We ran PET-OMat-S (machine-learned potential) on Ta4Ru5Zn in P4/mmm and found that its E_form is -0.35 eV atom⁻¹.
When rhombohedral Mg3Hf2 in R-3m, #166 is calculated with MS0 (remark: doubtful: it includes the strain energy of another functional's geometry), the E_form is 0.04 eV atom⁻¹.
We ran GGA-PBEsol on trigonal YGaN2 in P3121, #152 and found that its E_form is -1.07 eV atom⁻¹.
We ran SevenNet-0 (machine-learned potential) on Ti2W5C3N4 in P3m1 and found that its E_form is -0.43 eV atom⁻¹.
We ran LDA on InGa2AlSe6 in C2/c and found that its E_form is -0.55 eV atom⁻¹.
We ran r²SCAN on triclinic PdFeCu3Ni2 in P1, #1 and found that its E_form is 0.01 eV atom⁻¹.
When WMo in Cmme is calculated with MACE-MPA-0 (machine-learned potential), the E_form is -0.01 eV atom⁻¹.
When monoclinic ordered Sr0.5Ca0.5Au2Al in C2/m, #12 is calculated with r²SCAN, the E_form is -0.69 eV atom⁻¹.
When LaYRuPd in F-43m is calculated with r2SCAN+SOC, the E_form is -0.51 eV atom⁻¹.
We ran MS1 on TiNi4Cu3 in I4/mmm (remark: doubtful: it includes the strain energy of another functional's geometry) and found that its E_form is -0.14 eV atom⁻¹.
When monoclinic Y2STeSe in Cm, #8 is calculated with r2SCAN+rVV10 (remark: doubtful: it includes the strain energy of another functional's geometry), the E_form is -2.02 eV atom⁻¹.
We ran PET-OMat-S (machine-learned potential) on orthorhombic HfIn2 in Cmmm, #65 and found that its E_form is -0.14 eV atom⁻¹.
We ran r²SCAN on monoclinic VGe2O6 in C2/c, #15 and found that its E_form is -1.99 eV atom⁻¹.
We ran PBEsol+D3(BJ) on monoclinic SrNa2SeS in C2/m, #12 (remark: doubtful: it includes the strain energy of another functional's geometry) and found that its E_form is -1.65 eV atom⁻¹.
When monoclinic CsC2N5 in C2/c, #15 is calculated with GGA-PBEsol, the E_form is 0.01 eV atom⁻¹.
We ran TM on Mg3IrCu2 in P-3m1 (remark: doubtful: it includes the strain energy of another functional's geometry) and found that its E_form is -0.11 eV atom⁻¹.
We ran r2SCAN+SOC on monoclinic V5Mo7 in C2/m, #12 (remark: doubtful: it includes the strain energy of another functional's geometry) and found that its E_form is -0.12 eV atom⁻¹.
We ran HSE06 on tetragonal LaRhAsF in P4/nmm, #129 (remark: doubtful: it includes the strain energy of another functional's geometry) and found that its E_form is -2.27 eV atom⁻¹.
We ran MACE-MPA-0 (machine-learned potential) on tetragonal Y4ZnAl3 in P4/mmm, #123 and found that its E_form is -0.41 eV atom⁻¹.
We ran GGA-PBEsol on orthorhombic Cs2LiAgBrCl3 in Pmm2, #25 and found that its E_form is -1.58 eV atom⁻¹.
We ran PET-OMat-S+D3(BJ) (machine-learned potential) on MgHg2Te3 in Cc and found that its E_form is -0.32 eV atom⁻¹.
When HfTiW2As4 in Cm is calculated with LAK (remark: doubtful: it includes the strain energy of another functional's geometry), the E_form is -0.37 eV atom⁻¹.
When cubic ordered FeSi0.25Ge0.75 in Im-3m, #229 is calculated with r²SCAN, the E_form is 0.18 eV atom⁻¹.
We ran AM05 on trigonal Ru9Ir5 in P3m1, #156 (remark: doubtful: it includes the strain energy of another functional's geometry) and found that its E_form is 0.00 eV atom⁻¹.
When monoclinic ordered NbSe0.25S2.75 in Pm, #6 is calculated with r2SCAN+rVV10 (remark: doubtful: it includes the strain energy of another functional's geometry), the E_form is -1.01 eV atom⁻¹.
When CsRbOsO4 in I-4 is calculated with LDA (remark: doubtful: it includes the strain energy of another functional's geometry), the E_form is -1.55 eV atom⁻¹.
We ran r²SCAN on hexagonal MgSn5 in P-62m, #189 and found that its E_form is 0.16 eV atom⁻¹.
When HfZr3N2 in Amm2 is calculated with GGA-PBEsol, the E_form is -1.37 eV atom⁻¹.
When trigonal PbGeTeO6 in P312, #149 is calculated with HSE06, the E_form is -1.31 eV atom⁻¹.
We ran BLYP on orthorhombic Co2Pt2Cu in Imm2, #44 (remark: doubtful: it includes the strain energy of another functional's geometry) and found that its E_form is 0.03 eV atom⁻¹.
When a sheet of HfPt2S2Se4 in C2/m (1 layer) is calculated with MS-PBEl (remark: doubtful: it includes the strain energy of another functional's geometry), the E_form is -0.72 eV atom⁻¹.
We ran GGA-PBEsol on MgB4 in Pnma and found that its E_form is -0.14 eV atom⁻¹. When it is measured, the formation enthalpy is -105.1 kJ/mol (298 K).